Simulation summary

## chalcopyrite zinc tin antimonide, vanadium substitutional on Sn, 10% V
r2SCAN results
remark: doubtful: the moment doesn't fit the electron count, so bands are partly filled on this k-mesh
net magnetic moment of the simulation cell (spin only): 1.75 μB
maximum local spin moment: 2.204 μB

## AlGaZnSe<sub>3</sub>Te (P1), As<sub>Te</sub>, 1 in 5
r²SCAN+D3(BJ)-ATM results
net magnetic moment of the simulation cell (spin only): 1 μB
maximum local spin moment: 0.421 μB

## BiCu<sub>2</sub>LaO<sub>2</sub>Se<sub>2</sub> (P4mm), Sb<sub>Se</sub> (site 2 of 2), 1 in 8
PBEsol+U+D3 results
remark: doubtful
net magnetic moment of the simulation cell (spin only): 0.285 μB
maximum local spin moment: 0.062 μB

## EuRbS<sub>2</sub>O<sub>8</sub> (C2/c), V<sub>O</sub><sup>×</sup> (site 2 of 4), 48-atom cell
PBEsol results
net magnetic moment of the simulation cell (spin only): 26 μB
maximum local spin moment: 6.233 μB

## CdFrCl<sub>3</sub> (Pm-3m), V<sub>Cd</sub><sup>×</sup>, 40-atom cell
LC-ωPBE results
remark: doubtful
net magnetic moment of the simulation cell (spin only): 2 μB

## fergusonite LuNbO4 (C2/c), Ca substituting for Lu, 1 in 4
HSE06 results
remark: doubtful
net magnetic moment of the simulation cell (spin only): 0.250 μB
maximum local spin moment: 0.045 μB

## L12 Pt<sub>3</sub>Cr (Pm-3m), Hf<sub>Pt</sub>, 1 in 24
HSE06 results
remark: doubtful
net magnetic moment of the simulation cell (spin only): 29.12 μB

## Na3 O4 Pu1 (Fmmm, No. 69), neutral sodium monovacancy (V(Na)) (site 3 of 3), supercell of 32 atoms
LDA+U results
net magnetic moment of the simulation cell (spin only): 11 μB
maximum local spin moment: 2.524 μB

## antiperovskite Sr3SnO (Pm-3m), S substituting for Sn, 1 in 8
r2SCAN results
net magnetic moment of the simulation cell (spin only): 0.000 μB
maximum local spin moment: 0.000 μB

## ZnMg<sub>7</sub>O<sub>8</sub> (P4/mmm), Ag<sub>Mg</sub> (site 4 of 4), 1 in 28
MGGAC results
net magnetic moment of the simulation cell (spin only): 1.002 μB
maximum local spin moment: 0.485 μB

## LiZnPO<sub>4</sub> (lithium zinc orthophosphate) (I-4), Ge<sub>P</sub>, 1 in 5
PBEsol results
net magnetic moment of the simulation cell (spin only): 1 μB
maximum local spin moment: 0.147 μB

## beta-silver aluminium oxide, Ru<sub>Ag</sub>, 1 in 8
AM05 results
remark: doubtful: the moment doesn't fit the electron count, so bands are partly filled on this k-mesh
net magnetic moment of the simulation cell (spin only): 3.447 μB
maximum local spin moment: 2.678 μB